## As1 Pd1 Yb1 (No. 189), at 4 GPa
LDA (VWN) results
calculated Eg: 0.00 eV